First-principles data

PbSiP2 (P3m1, #156), (0001) plane strained biaxially by +0.8%
functional: PBE+D3(BJ)
E_strain: 1.263 meV/atom
average in-plane stress (tensile positive): 1.017 GPa